DFT (PBEsol) gives Li2PbNb2O7 (space group I4/mmm, tetragonal) a density of 6.113 g/cm³, a mean distance to the nearest neighbour of 2.031 Å, a lattice constant a of 3.960 Å, a lattice constant c of 17.98 Å and a mean distance from the Pb site to its 12 nearest neighbours of 2.785 Å.

PW91 predicts that zircon-type ZrSiO4 (-1.5% biaxial strain in the (100) plane) has a hole mass (harmonic mean over directions) of 2.342 m_e.